Calculations on monoclinic RbMgPdCl6 (C2) with r²SCAN+rVV10 shifted to the HSE06 gap yield a refractive index at 589 nm (at 26° from a) of 1.87, a refractive index at 589 nm (at 28° from c) of 1.90 and a refractive index at 589 nm (along b) of 1.94.
Calculations on orthorhombic Rb2AgCoO4 (Amm2) with r²SCAN+U shifted to the HSE06 gap yield a refractive index at 589 nm (along a) of 2.35, a refractive index at 589 nm (along b) of 1.59 and a refractive index at 589 nm (along c) of 2.04.
Calculations on rhombohedral Na3AmBr6 (R3) with r²SCAN+rVV10 shifted to the HSE06 gap yield a refractive index at 589 nm (across c) of 1.76 and a refractive index at 589 nm (along c) of 1.77.
When MoSe2 (2H, P63/mmc) is measured, the refractive index is 4.22 (single crystal, in the basal plane, 77 K, long-wavelength limit, n-type) and the refractive index is 3.26 (at 400 nm, Kramers-Kronig reflectivity). With r²SCAN+rVV10 shifted to the HSE06 gap, we obtain for 3R-MoSe2 (R3m) a refractive index at 589 nm (across c) of 4.74 and a refractive index at 589 nm (along c) of 3.44.
Calculations on CuInBr4 (P-42c) with r²SCAN+rVV10 shifted to the HSE06 gap yield a refractive index at 589 nm (across c) of 2.06 and a refractive index at 589 nm (along c) of 2.11.
With r²SCAN shifted to the HSE06 gap, we obtain for Rb2PrHoO4 (P2/m) a refractive index at 589 nm (perpendicular to the ab plane) of 1.82, a refractive index at 589 nm (along b) of 1.90 and a refractive index at 589 nm (along a) of 1.91.
Experimentally, CuCl2·2H2O (Pmna) has a refractive index of 1.684 (orthorhombic, at 589 nm, single value) and a refractive index of 1.684 (orthorhombic). Calculations on eriochalcite (CuCl2·2H2O) with r²SCAN+rVV10 shifted to the HSE06 gap yield a refractive index at 589 nm (along a) of 1.69, a refractive index at 589 nm (along b) of 1.72 and a refractive index at 589 nm (along c) of 1.80.
Calculations on triclinic C11H11N3O2S (P-1) with r²SCAN+rVV10 shifted to the HSE06 gap yield a refractive index at 589 nm (at 16° from b) of 1.73, a refractive index at 589 nm (at 46° from a) of 1.79 and a refractive index at 589 nm (at 44° from c) of 1.89.